DFT results

## TaNbN2 [No. 174], same cell size and shape as TaWN2
r2SCAN+SOC results
density of states within about 0.4 eV of the Fermi level: 0.143 states/eV per atom

## Pt9AlGa2 [No. 164]
DFT-PBEsol results
density of states within about 0.4 eV of the Fermi level: 0.580 states/eV per atom
shear modulus (Hill average): 99.02 GPa
Young's modulus (Hill average): 262.5 GPa
highest zone-centre vibration of the computed cell: 237.9 cm⁻¹
energy of mixing from Pt3Al and Pt3Ga in the Pm-3m structure: 0.433 meV/atom
Poisson's ratio (Hill average): 0.325

## Hf2Mo3VC6 [No. 156]
DFT-PBEsol results
density of states within about 0.4 eV of the Fermi level: 0.441 states/eV per atom

## MgHfP2 [No. 166]
r2SCAN+SOC results
density of states within about 0.4 eV of the Fermi level: 0.132 states/eV per atom